At the r²SCAN level, Mn3SeS2 [Imm2] shows a net magnetic moment of 0.00 μB per atom.
According to r2SCAN+rVV10, Rb5KS3 [Pnma] has a net magnetic moment of 0.00 μB per atom.
At the r²SCAN level, Cu5ScS4 [C2/m] shows a net magnetic moment of 0.00 μB per atom.
At the r2SCAN+U level, LiMnVO4 [I-4] shows a net magnetic moment of 0.00 μB per atom.
At the r²SCAN level, EuGa2H8 [P-1] shows a net magnetic moment of 0.64 μB per atom.
At the GGA-PBE level, DySCl [P21/c] (remark: 4f moments left out) shows a net magnetic moment of 0.00 μB per atom.
According to r²SCAN, TaCrGe [P4/nmm] has a net magnetic moment of 0.00 μB per atom.
According to rev-vdW-DF2, AuBr [P42/ncm] has a net magnetic moment of 0.00 μB per atom.
According to r2SCAN+rVV10, Cs3SeI [Pnma] has a net magnetic moment of 0.00 μB per atom.
At the r²SCAN level, Ta2BeB6 [P6/mmm] shows a net magnetic moment of 0.00 μB per atom.
According to r2SCAN+rVV10, SnBr2 [C2221] has a net magnetic moment of 0.00 μB per atom.
At the r2SCAN+U level, Ni2MoO6 [P-31m] shows a net magnetic moment of 0.22 μB per atom.
According to GGA-PBE, YbAuZn [P63/mmc] has a net magnetic moment of 0.00 μB per atom.
At the GGA-PBE level, In2W3O12 [R3] shows a net magnetic moment of 0.00 μB per atom.
According to r2SCAN+rVV10, monoclinic As2Te3 has a net magnetic moment of 0.00 μB per atom.
At the r²SCAN level, KLu(SO4)2 [P-3m1] shows a net magnetic moment of 0.00 μB per atom.